First-principles data

r²SCAN predicts that InSnSb (indium tin antimonide) (Imm2, orthorhombic) has a width of the spectral range with hyperbolic behavior of 0.00 eV, a C* (CIE L*C*h) of 0.0, a CIE 1976 lightness (L*) of 90.3, a colour coordinate a* of 0.00, a b* of 0.0 and a lowest plasma energy ħω_p over all polarisations of 6.91 eV.
r²SCAN gives the Hf-Sn compound Hf2Sn (P6_3/mmc, hexagonal) a width of the spectral range with hyperbolic behavior of 0.00 eV, a C* (CIE L*C*h) of 4, a CIE 1976 lightness (L*) of 77, a colour coordinate a* of 2, a b* of 3 and a lowest plasma energy ħω_p over all polarisations of 2.12 eV.